Simulation summary

B2 iron monoaluminide(110) surface, 10.2 Å slab by DFT-PBEsol -> magnetic moment per atom 0.65 Bohr magnetons per atom
Fe4Co(0001) surface in R-3m, 4.1 Å slab by DFT-PBE -> magnetic moment per atom 2.60 Bohr magnetons per atom
MnCoFe5Ni in P4/mmm by revPBE -> magnetic moment per atom 2.10 Bohr magnetons per atom
PtNi4 in C2/m, (100) surface, 10.8 Å film by DFT-PBEsol -> magnetic moment per atom 0.61 Bohr magnetons per atom
CdCl2-type nickel(II) iodide in R-3m by DFT (LDA) (remark: not the ground state) -> magnetic moment per atom 0.61 Bohr magnetons per atom
chromium sulfide bromide (CrSBr) in Pmmn, two-dimensional structure, 1L nanosheet by rVV10 -> magnetic moment per atom 1.00 Bohr magnetons per atom
FeCoPd2(110) surface in Pmmm, 6.6 Å slab by DFT-PBE -> magnetic moment per atom 1.44 Bohr magnetons per atom
ordered FeNiAs0.5P0.5 in R-3m by DFT-PBEsol -> magnetic moment per atom 0.18 Bohr magnetons per atom
MnBi2Se2Te2 in R-3m, two-dimensional structure, 2 ML by DFT (LDA) -> magnetic moment per atom 0.71 Bohr magnetons per atom
CoPtNi(11-20) surface in P3m1, 6.5 Å slab by DFT-PBEsol -> magnetic moment per atom 1.01 Bohr magnetons per atom
YCu2Er in Fm-3m, (110) surface, 4.8 Å film by DFT-PBE -> magnetic moment per atom 0.83 Bohr magnetons per atom
RhCuF8 in Imm2 by r2SCAN+rVV10 -> magnetic moment per atom 0.20 Bohr magnetons per atom
TiRuO4 in Cmmm, (010) surface, 6.7 Å film by DFT (LDA) -> magnetic moment per atom 0.12 Bohr magnetons per atom
FeCoB2 in Pmn21, (100) surface, 9.0 Å film by DFT-PBEsol -> magnetic moment per atom 0.28 Bohr magnetons per atom
Cd3CoSe2S2 in Amm2 by optB88-vdW -> magnetic moment per atom 0.38 Bohr magnetons per atom
MnZnSe2(11-20) surface in P3m1, 8.1 Å slab by DFT-PBE -> magnetic moment per atom 1.25 Bohr magnetons per atom
ordered Ge0.5Si0.5CrSe3, two-dimensional structure by hybrid DFT (HSE06) -> magnetic moment per atom 0.60 Bohr magnetons per atom
MnP-type cobalt arsenide(001) surface, 11.7 Å slab by DFT-PBE -> magnetic moment per atom 0.00 Bohr magnetons per atom
BeCo in Pm-3m, (110) surface, 5.5 Å film by DFT-PBE -> magnetic moment per atom 0.37 Bohr magnetons per atom
nickel (Ni) in Fm-3m, (110) facet, 3.7 Å slab by DFT-PBE -> magnetic moment per atom 0.75 Bohr magnetons per atom
MnNiO2(110) surface in P4/mmm, 6.5 Å slab by DFT-PBE (remark: not the ground state; doubtful) -> magnetic moment per atom 1.55 Bohr magnetons per atom
rutile molybdenum dioxide by optB88-vdW -> magnetic moment per atom 0.64 Bohr magnetons per atom
gold (Au), (311)-oriented film, t ≈ 12 Å, outermost Au atoms replaced with Fe by DFT-PBEsol -> magnetic moment per atom 0.67 Bohr magnetons per atom
Cr2SbTe in P-6m2 by hybrid DFT (HSE06) -> magnetic moment per atom 1.74 Bohr magnetons per atom